First-principles data

| formula | system | theory | remark | result |
|---|---|---|---|---|
| Si dangling bond (backed by two Si and one Ge) with added F near the interface of HfO2/SiO2 on Si0.5Ge0.5(001) strained to Si | 0.6 Å into the Si0.5Ge0.5 from interface 4, the lower (001) face of Si0.5Ge0.5 against SiO2 | r2SCAN meta-GGA | one site in one model; the site was built around H, so may be tight; a lower structure may be missing; not checked against measurements | ΔE(passivation) with F2 molecules as the source or sink of atoms, for εF at midgap in Si0.5Ge0.5 (negative values exothermic) -4.53 eV; reaction energy for defect + HF → passivated defect + 1/2 H2 (negative if exothermic), Fermi level at midgap of Si0.5Ge0.5 -1.72 eV |
| an N dangling bond (backed by two Si) with added F near the interface of Si2N2O on Si(001) | 3.2 Å into the amorphous Si2N2O from interface 2 | HSE06 hybrid DFT | one site in one model; the site was built around H, so may be tight; a lower structure may be missing; not checked against measurements | ΔE_pass (molecular F2 reference, EF at Si midgap, negative if exothermic) -1.51 eV; E(products) − E(reactants) for passivation by HF yielding 1/2 H2, with εF at silicon midgap 1.40 eV |
| Sn_Ga + F near the interface of amorphous HfO2 on amorphous InGaZnO4 | 1.1 Å into the amorphous InGaZnO4 from interface 1 | r2SCAN meta-GGA | one site in one model; a lower state of another sort isn't counted; includes a wider rearrangement of the stack; not checked against measurements | DFT reaction energy of passivation against F2 molecules, EF at mid-gap in amorphous InGaZnO4 (negative values exothermic) -2.04 eV; energy change on passivation from HF, evolving 1/2 H2, with the Fermi level at midgap of amorphous InGaZnO4 (exothermic < 0) 0.78 eV |
| O vacancy with added 2 F near the interface of SiO2 on Si0.75Ge0.25(110) strained to Si | 0.3 Å into the amorphous SiO2 from interface 1 | HISS | one site in one model; not checked against measurements | ΔE(passivation) with F2 molecules as the source or sink of atoms, for εF at midgap in Si0.75Ge0.25 (negative values exothermic) -8.60 eV; passivation reaction energy (negative if exothermic) from 2 HF, releasing H2 (Fermi level at mid-gap of Si0.75Ge0.25) -2.51 eV |
| F-decorated O vacancy near the interface of amorphous Hf0.5Zr0.5O2 on amorphous SiO2 | 1.2 Å into the amorphous Hf0.5Zr0.5O2 from interface 1 | r2SCAN meta-GGA | one site in one model; a nearby site is lower; a lower state of another sort isn't counted; a lower structure may be missing; not checked against measurements | DFT reaction energy of passivation against F2 molecules, EF at mid-gap in amorphous Hf0.5Zr0.5O2 (negative values exothermic) -5.07 eV; energy change on passivation from HF, evolving 1/2 H2, with the Fermi level at midgap of amorphous Hf0.5Zr0.5O2 (exothermic < 0) -2.25 eV |
| a Ge dangling bond (backed by three O) with added F near the interface of GeO2 on Ge(110) | 2.0 Å into the amorphous GeO2 from interface 2 | HSE06 hybrid DFT | one site in one model; the site was built around H, so may be tight; a lower structure may be missing; not checked against measurements | ΔE_pass (molecular F2 reference, EF at Ge midgap, negative if exothermic) -4.23 eV; E(products) − E(reactants) for passivation by HF yielding 1/2 H2, with εF at germanium midgap -1.33 eV |
| N vacancy with added F near the Si3N4/Si(001) interface | 2.1 Å into the amorphous Si3N4 from interface 1 | r2SCAN meta-GGA | one site in one model; includes a wider rearrangement of the stack; the defect moves or rebonds away from this site; not checked against measurements | ΔE_pass (molecular F2 reference, EF at Si midgap, negative if exothermic) -6.95 eV; E(products) − E(reactants) for passivation by HF yielding 1/2 H2, with εF at silicon midgap -4.13 eV |
| an O vacancy with added F near the interface of Al2O3 on In-terminated InAs(001) | 0.4 Å into the amorphous Al2O3 from interface 1, the upper cation-terminated (001) face of InAs against Al2O3 | HSE06 hybrid DFT | one site in one model; includes a wider rearrangement of the stack; a lower structure may be missing; not checked against measurements | ΔE(passivation) with F2 molecules as the source or sink of atoms, for εF at midgap in InAs (negative values exothermic) -4.68 eV; reaction energy for defect + HF → passivated defect + 1/2 H2 (negative if exothermic), Fermi level at midgap of InAs -1.78 eV |